crystal & symmetry & system & method & remark & (0/1−) acceptor level above the valence band [eV] & (0/1−) acceptor level below the conduction band [eV] & (1−/3−) transition level above the valence band [eV] & (1−/3−) transition level below the conduction band [eV] \\
\hline
LaBiO$_{4}$ & C2/c, monoclinic & Fe at the Bi position (FeBi) & r2SCAN with HSE06 band edges & further charges may be stable & 2.29 & 0.16 & 2.33 & 0.13 \\